Calculated properties

| crystal | space group | case | functional | donor energy level below the bottom of the conduction band [eV] | acceptor transition level relative to the valence band maximum [eV] | depth ΔE of the deepest defect level from the closer of Ec and Ev [eV] |
|---|---|---|---|---|---|---|
| ordered Ge0.5Si0.5S2 | I-4 | Sb-for-Si substitution | r2SCAN, against HSE06's band edges | 1.67 | 2.15 | 1.67 |